{"formula": "hexagonal YSi2", "xc": "PBEsol+SOC", "density of states N(E) averaged over approximately EF ± 0.2 eV [states/eV per atom]": 0.615}
{"formula": "NbNi3", "sg": "Pmmn, orthorhombic", "case": "+1.5% biaxial strain in the (001) plane", "xc": "PBE", "density of states N(E) averaged over approximately EF ± 0.2 eV [states/eV per atom]": 0.667}
{"formula": "hcp Li", "sg": "P63/mmc", "case": "+1% uniaxial strain along [11-20]", "xc": "AM05", "density of states N(E) averaged over approximately EF ± 0.2 eV [states/eV per atom]": 0.493, "mean magnitude of the group velocity on the Fermi surface [10⁵ m/s]": 7.623}
{"formula": "bcc Fe", "sg": "Im-3m, cubic", "xc": "PBE", "density of states N(E) averaged over approximately EF ± 0.2 eV [states/eV per atom]": 0.937, "mean magnitude of the group velocity on the Fermi surface [10⁵ m/s]": 4.152, "near-EF spin polarization [%]": 46.53, "maximum spin magnetic moment on a single atom [μB]": 2.160, "expt.": "ordered moment 2.22 μB (bcc, for Fe, polarised neutron diffraction)"}
{"formula": "HfTi2MoSi4", "sg": "Pmm2, orthorhombic", "xc": "LAK", "density of states N(E) averaged over approximately EF ± 0.2 eV [states/eV per atom]": 0.472}
{"formula": "SbTaS4", "sg": "P-6m2, hexagonal", "xc": "rVV10", "density of states N(E) averaged over approximately EF ± 0.2 eV [states/eV per atom]": 0.638, "G_VRH [GPa]": 18.61, "Young's modulus (Voigt–Reuss–Hill average) [GPa]": 49.12, "c11 [GPa]": 139.8, "c12 [GPa]": 46.44, "c13 [GPa]": 14.69}
{"formula": "W3CP2", "sg": "R32, rhombohedral", "case": "on the lattice of Ta3CP2", "xc": "BLYP", "density of states N(E) averaged over approximately EF ± 0.2 eV [states/eV per atom]": 0.513}
{"formula": "ScSbSe2Te", "sg": "R3m, rhombohedral", "case": "+1.6% biaxial strain in the (0001) plane", "xc": "LDA", "remark": "doubtful", "density of states N(E) averaged over approximately EF ± 0.2 eV [states/eV per atom]": 0.104}